First-principles data

MgCoBr4 (space group C2/m) was studied in r²SCAN+U+rVV10, where its maximum spin moment within an atomic sphere equals 2.67 μB.
monoclinic Na3Ca2US6 (space group No. 12) was studied in DFT-r2SCAN, where its maximum spin moment within an atomic sphere equals 1.20 μB.
Within DFT-r2SCAN, hexagonal Th7Fe3 (space group No. 186) is found to have a maximum spin moment within an atomic sphere of 1.01 μB, a splitting between spin-up and spin-down bands averaged over the top 1 eV of filled states of 0.018 eV, an average spin splitting within 1 eV above the conduction band minimum of 0.017 eV, a highest degree of spin polarisation of an electric current of 0.0 % and a stabilization energy of the best altermagnetic state over the best competing magnetic state of 5.4 meV per magnetic atom.
KMnAcCl6 (space group P-31c) was studied in r²SCAN+U+rVV10, where its maximum spin moment within an atomic sphere equals 4.51 μB.
Within r²SCAN+U, monoclinic Na3Ni2CoO6 (space group No. 12) is found to have a maximum spin moment within an atomic sphere of 1.45 μB.
Within DFT-r2SCAN, monoclinic K4U3TiN8 (space group No. 5) is found to have a maximum spin moment within an atomic sphere of 0.86 μB.
Within r²SCAN+rVV10, tetragonal CaLa3Bi2 (space group No. 115) is found to have a maximum spin moment within an atomic sphere of 0.19 μB.
Within r²SCAN+rVV10, Rb2Cu2USe4 (space group C2/m) is found to have a maximum spin moment within an atomic sphere of 2.04 μB.